At the HISS level, an In vacancy near the interface of pseudomorphic In0.5Ga0.5As on InP(001) (6.7 Å into the InP from interface 1, at a site bonded to 4 P) (remark: one site in one model; a metastable level in HSE06; the same calculation in HSE06 missed its lab check) shows an E(-2/-3) − E$_{V}$, with E$_{V}$ of In$_{0.5}$Ga$_{0.5}$As of 0.75 eV.

According to hybrid DFT (HSE06), interstitial O near the Al$_{2}$O$_{3}$–In$_{0.5}$Ga$_{0.5}$As(001) interface (As-terminated In$_{0.5}$Ga$_{0.5}$As) (0.2 Å into the In0.5Ga0.5As from interface 1, the upper As-terminated (001) face of In0.5Ga0.5As against Al2O3, bonded to 1 Al + 1 As at charge +2, bonded to 1 Al + 1 As at charge 0) (remark: one site in one model; one charge is only metastable; includes a wider rearrangement of the stack; this method missed its lab check) has an E(+2/+1) − E$_{V}$, with E$_{V}$ of In$_{0.5}$Ga$_{0.5}$As of -0.08 eV, a trap level (+2/+1) below E$_{C}$ of In$_{0.5}$Ga$_{0.5}$As of 0.60 eV, an ε(+2/+1) − E$_{VBM}$, a-Al$_{2}$O$_{3}$ of 3.99 eV, an E$_{c}$ − E(+2/+1), amorphous Al$_{2}$O$_{3}$ of 1.45 eV, an E(+2/0) − E$_{V}$, with E$_{V}$ of In$_{0.5}$Ga$_{0.5}$As of -0.15 eV and a trap level (+2/0) below E$_{C}$ of In$_{0.5}$Ga$_{0.5}$As of 0.66 eV.